Computed values

* Mg<sub>2</sub>PdAu<sub>8</sub> (space group C2/m): r2SCAN meta-GGA free-carrier plasma frequency 6.39 eV, r.m.s. Fermi speed 10.1 ×10⁵ m/s, figure of merit ρ<sub>0λ</sub> 12.7 ×10⁻¹⁶ Ω m², smallest principal plasma frequency 5.99 eV, largest intraband plasma frequency 6.68 eV, ρ<sub>0λ</sub> along the best axis 12.0 ×10⁻¹⁶ Ω m²
* Ca2Rh2Zn3 (space group C2/m): r2SCAN meta-GGA bulk modulus B 65 GPa
* Y<sub>2</sub>FePt<sub>3</sub>Ge<sub>4</sub> (space group P-4m2): r2SCAN meta-GGA bandgap calculated with spin–orbit coupling (SOC) 0.00 eV
* C17H15NO4S (space group P-1): r2SCAN+rVV10 ΔE(VB1–VB2) 0.01 eV
* MgNb<sub>2</sub>Pt<sub>9</sub> (space group P4/mmm): r2SCAN meta-GGA ⟨q<sub>Bader</sub>⟩(Mg) 1.65 e, ⟨q<sub>Bader</sub>⟩(Nb) 1.74 e, ⟨q<sub>Bader</sub>⟩(Pt) -0.57 e
* Ba<sub>3</sub>Fe<sub>3</sub>O<sub>8</sub> (space group Amm2): r2SCAN+U density of states at the Fermi level 0.058 per eV per atom
* InTa<sub>4</sub>Te<sub>4</sub>Se<sub>4</sub> (space group F-43m): r2SCAN+rVV10 crystal density 8.19 g/cm3
* NbVO<sub>4</sub> (space group I4<sub>1</sub>/a): r2SCAN+U average electron effective mass 2.00 m_e
* SrPd2Ag (space group R-3m): r2SCAN meta-GGA bare conduction-electron plasma energy E<sub>p</sub> 3.43 eV, lowest volume plasmon energy E<sub>p</sub> 7.14 eV, plasmonic quality factor −ε<sub>1</sub>/ε<sub>2</sub> at 633 nm 0.16, opaque-surface solar absorptance α<sub>sol</sub> 45 %, daylight transmission at 10 nm thickness 26 %, hyperbolic spectral bandwidth Δ(ħω) 0.00 eV
* KTlH2Cl4 (space group I422): r2SCAN meta-GGA number of 3p electrons per potassium atom in filled states 6.0, K 3p-band center vs. VBM (occupied states) -12.17 eV, number of 6s electrons per thallium atom in filled states 2.0, Tl 6s-band center vs. VBM (occupied states) -3.00 eV, number of 6p electrons per thallium atom in filled states 0.7, number of 1s electrons per hydrogen atom in filled states 0.5
* C<sub>7</sub>H<sub>8</sub>O<sub>2</sub>S (space group P2<sub>1</sub>/c): HSE06 hybrid DFT calculated bandgap energy 5.20 eV
* Rb<sub>5</sub>Co<sub>2</sub>O<sub>4</sub> (space group P-1): r2SCAN meta-GGA bandgap pressure coefficient α<sub>P</sub> -30.5 meV/GPa, calculated dE_g/d ln V 0.82 eV, calculated logarithmic volume derivative of the minimum direct bandgap 0.75 eV, d ln μ/d ln V of the magnetic moment μ 0.17, K 27.0 GPa